Calculated properties

When the (11-20) surface of rhombohedral BiAlO3 in R3c (5.4 Å film) is calculated with PBEsol, the specific surface energy is 0.77 J/m2. When CdPbSTe(11-20) surface in No. 160 (6.4 Å thick film) is calculated with RPBE, the E_vac − E_VBM is 4.99 eV.